Simulation summary

C18H8N4O2 in C2/m, no. 12 by rVV10 (remark: doubtful) → mean electron mass 1.32 m_e
K3Ba6Bi2SbO3 in C2/m by HSE → mean electron mass 0.16 m_e